Simulation summary

At the r2SCAN meta-GGA level, C on the Si site (CSi) in beta-silicon nitride in P6₃/m (q = 0) (remark: such values missed their lab check) shows an initial-state contribution to the N 1s XPS binding-energy shift from the pristine crystal, averaged over 4 atoms 1.5 Å from the defect centre of 0.70 eV, an initial-state contribution to the Si 2p XPS binding-energy shift from the pristine crystal, averaged over 2 atoms 2.8 Å from the defect centre of 0.07 eV, an initial-state contribution to the Si 2p XPS binding-energy shift from the pristine crystal, averaged over 2 atoms 2.9 Å from the defect centre of 0.11 eV, an initial-state contribution to the Si 2p XPS binding-energy shift from the pristine crystal, averaged over 4 atoms 3.0 Å from the defect centre of 0.09 eV, a defect-induced change in the 1s binding energy of one nitrogen atom 3.2 Å from the center of the defect (initial-state model, relative to the perfect crystal) of -0.17 eV and a defect-induced change in the 1s binding energy of one nitrogen atom 3.3 Å from the center of the defect (initial-state model, relative to the perfect crystal) of -0.10 eV.
At the r2SCAN meta-GGA level, the H–Zn complex (Hᵢ–Zn_Al) in wurtzite aluminum nitride in P6₃mc (q = 0) (remark: such values missed their lab check) shows a defect-induced change in the 1s binding energy of one nitrogen atom 1.9 Å from the center of the defect (initial-state model, relative to the perfect crystal) of 0.82 eV, a defect-induced change in the 1s binding energy of one nitrogen atom 2.1 Å from the center of the defect (initial-state model, relative to the perfect crystal) of -0.17 eV, an initial-state contribution to the N 1s XPS binding-energy shift from the pristine crystal, averaged over 2 atoms 2.2 Å from the defect centre of -0.17 eV and a defect-induced change in the 1s binding energy of one nitrogen atom 3.3 Å from the center of the defect (initial-state model, relative to the perfect crystal) of 0.34 eV.
At the r2SCAN meta-GGA level, F in an interstitial position (Fᵢ) in alpha-gallium nitride (q = -1) (remark: such values missed their lab check) shows an initial-state contribution to the N 1s XPS binding-energy shift from the pristine crystal, averaged over 3 atoms 2.3 Å from the defect centre of -0.74 eV and an initial-state contribution to the N 1s XPS binding-energy shift from the pristine crystal, averaged over 3 atoms 2.4 Å from the defect centre of -0.81 eV.
According to r2SCAN meta-GGA, the N–N complex (NO–NO) in Si₂N₂O (disilicon dinitride oxide) in Cmc2₁ (q = 0) (remark: such values missed their lab check) has an initial-state contribution to the N 1s XPS binding-energy shift from the pristine crystal, averaged over 2 atoms 4.0 Å from the defect centre of 0.28 eV and an initial-state contribution to the O 1s XPS binding-energy shift from the pristine crystal, averaged over 2 atoms 5.0 Å from the defect centre of -0.38 eV.